When Hf$_{3}$Nb$_{3}$Ru$_{4}$Ir$_{2}$ (P4/mmm, No. 123) is calculated with PBEsol+DMFT, the maximum dynamically screened moment of a d shell in the paramagnetic state is 0.173 Bohr magnetons, the largest equal-time local magnetic moment of any d shell is 1.729 Bohr magnetons and the ratio of the quasiparticle effective mass to the band mass is 1.148.
We ran PBEsol+DMFT on Co$_{2}$AuSn (P4/mmm, No. 123) (ε$_{biax}$ = -1% in the (100) plane) and found that its maximum dynamically screened moment of a d shell in the paramagnetic state is 0.556 Bohr magnetons, its largest equal-time local magnetic moment of any d shell is 1.476 Bohr magnetons and its ratio of the quasiparticle effective mass to the band mass is 1.981.
We ran PBEsol+DMFT on Ni$_{7}$Si (Fm$\bar{3}$m, No. 225) (+1.2% [111] uniaxial strain) and found that its maximum dynamically screened moment of a d shell in the paramagnetic state is 0.264 Bohr magnetons, its largest equal-time local magnetic moment of any d shell is 1.043 Bohr magnetons and its ratio of the quasiparticle effective mass to the band mass is 1.867.
We ran PBEsol+DMFT on cesium chromium oxide (CsCrO2) (Fd-3m) and found that its maximum dynamically screened moment of a d shell in the paramagnetic state is 2.688 Bohr magnetons and its largest equal-time local magnetic moment of any d shell is 2.957 Bohr magnetons.
When MnFe$_{4}$Co$_{4}$Ni (P4mm, No. 99) (-1.5% [110] uniaxial strain) is calculated with PBEsol+DMFT, the maximum dynamically screened moment of a d shell in the paramagnetic state is 1.684 Bohr magnetons, the largest equal-time local magnetic moment of any d shell is 2.328 Bohr magnetons and the ratio of the quasiparticle effective mass to the band mass is 2.646.
When LaCoSn$_{6}$ (P4/mmm, No. 123) is calculated with PBEsol+DMFT, the maximum dynamically screened moment of a d shell in the paramagnetic state is 0.299 Bohr magnetons, the largest equal-time local magnetic moment of any d shell is 1.371 Bohr magnetons and the ratio of the quasiparticle effective mass to the band mass is 1.163.
When Y$_{4}$CuO$_{7}$ (C2/m, No. 12) is calculated with PBEsol+DMFT (remark: doubtful: the run may have ended in a false, metastable or unconverged electronic or spin state), the maximum dynamically screened moment of a d shell in the paramagnetic state is 0.213 Bohr magnetons, the largest equal-time local magnetic moment of any d shell is 0.797 Bohr magnetons and the ratio of the quasiparticle effective mass to the band mass is 2.025.
When Ca2FeBiO6 (C2/m) is calculated with PBEsol+DMFT (remark: not the ground state), the maximum dynamically screened moment of a d shell in the paramagnetic state is 4.594 Bohr magnetons and the largest equal-time local magnetic moment of any d shell is 4.636 Bohr magnetons.